cubic GaAs (#216), sulfur on the arsenic sublattice at the Ga-core 90° Shockley partial dislocation, Burgers vector 1/6⟨112⟩, line along ⟨110⟩, glide plane (111), core structure: glide set, with the double-period reconstruction, one defect per 16.0 Å of line by dielectric-dependent r2SCAN hybrid on r2SCAN geometries (remark: the same calculation in r2SCAN missed its lab check in Si; includes the potential of a charged line, which depends on the cell) -> dislocation binding energy of the defect with charge +1, positive if attractive 0.62 eV
ion-pair process e⁻ + PtBr(CO)₂ → [PtBr(CO)]⁻ + [CO]⁺ + e⁻ (gas phase) by ωB97M-V//ωB97X-D3(BJ) (remark: not checked against measurements; unsure, as CCSD(T) disagrees) -> reaction threshold energy from thermochemistry at 0 K 11.71 eV
amorphous InZnO_x (In/Zn = 5/1), In atom (bonded to 6 O at 2.12 to 2.26 Å), quenched, defect-free, sample ID 1 by HSE06 on r2SCAN geometries (remark: such values missed their lab check, which had only other elements; a learned potential made the glass) -> C_Q (e²qQ/h) of ¹¹⁵In 156 MHz
rutile SnO₂, W on the Sn site, M_tot = 0 μ_B at q = +2, M_tot = 1 μ_B at q = +1 by HSE06 (remark: such energies were too low in their lab check) -> vertical photoionization energy for electron emission from charge state +1 1.71 eV, vertical optical emission energy, defect to valence band, charge +1 before capture 1.16 eV
m-HfO₂, interstitial C, spin-polarized, total moment 1 μB at charge state +3 and 0 μB at charge state +2, not the lowest-energy structure but a metastable one at charge state +2 by HSE06 (remark: one charge is never the lowest (negative U); such energies were too low in their lab check) -> vertical transition energy for radiative electron capture, initial charge state +3 1.49 eV, vertical photoionization energy for electron emission from charge state +2 5.21 eV
3-layer stack of BN in Ab Ba Ab stacking, stacking notation starts at the bottom, capitals mark anions by HSE06 on r2SCAN+rVV10 geometries (remark: not checked against measurements) -> V_2 − V_1 (mean electrostatic potential at each layer's atoms, layers numbered from the bottom) 20.7 mV, V_3 − V_2 (mean electrostatic potential at each layer's atoms, layers numbered from the bottom) -20.7 mV
gaseous WH5⁺, triplet, rearranged, cation of: tungsten pentahydride by ωB97X-D3(BJ) -> smallest W–H separation 1.672 Å
gas-phase dissociative ionization e⁻ + Cu(acac)(SMe2) → Cu(SMe2)⁺ + acac + 2 e⁻, acac: acetylacetonato by B2GP-PLYP-D3(BJ)//ωB97X-D3(BJ) (remark: not checked against measurements) -> reaction threshold energy from thermochemistry at 0 K 9.97 eV
alpha-Al₂O₃, In on the Al site, charge state -2, In relaxed off-center by PBEsol -> distance r(In–O) to the 3 nearest O atoms adjacent to In or to its site before relaxation 2.17 Å, k_stretch(In–O) for the 3 nearest O neighbouring In or its starting site 7.8 eV/Å², distance r(In–O) to the 4th–6th closest O (counting the neighbours of In and those of its starting position) 2.53 Å, In–O bond-stretching force constant (4th to 6th closest O atoms among the neighbours of In and of its original site) 0.9 eV/Å²
cubic Li₂RhGa (#216) by PBEsol (remark: not checked against measurements) -> ballistic conductance per unit area across the (001) plane 0.817 ×10¹⁵ S/m², ballistic conductance per unit area across the (110) plane 0.775 ×10¹⁵ S/m², ballistic conductance per unit area across the (111) plane 0.774 ×10¹⁵ S/m², orientation-averaged ballistic conductance per unit area 0.793 ×10¹⁵ S/m²
gas-phase electron-impact dissociative ionization BHI₂ + e⁻ → H⁺ + BI₂ + 2e⁻ by r2SCAN-D4//ωB97X-D3(BJ) (remark: not checked against measurements) -> reaction threshold energy from thermochemistry at 0 K 17.67 eV
the reaction MoF6* + H* → MoF5* + HF* on Mo(111) by optB88-vdW//rev-vdW-DF2 (remark: this method puts whole depositions too far uphill) -> ΔrE for separately adsorbed species -0.62 eV
a-In₂O₃, In atom (bonded to 5 O at 2.06 to 2.25 Å), quenched, defect-free, sample ID 4 by r2SCAN (remark: such values missed their lab check, which had only other elements; a learned potential made the glass) -> C_Q (e²qQ/h) of ¹¹⁵In 265 MHz, quadrupole asymmetry parameter η 0.25
EtNH2 adsorbed on bare cubic TaN(100), distorted, molecularly adsorbed at 0.65 per nm² by vdW-DF2 (remark: the thin slab distorts; the surface is metastable, as it has a lower form) -> length of the shortest adsorbate-to-surface N-Ta bond 2.35 Å
Al(CH₃)* → Al* + CH₃* on Ni(111) by RPBE//rev-vdW-DF2 -> activation energy (Ea) relative to the adsorbed reactant state 1.57 eV
the gas-phase ion-pair formation e⁻ + GeEt4 → GeEt3⁺ + C2H5⁻ + e⁻ by B2GP-PLYP-D3(BJ)//ωB97X-D3(BJ) (remark: not checked against measurements) -> reaction threshold energy from thermochemistry at 0 K 9.62 eV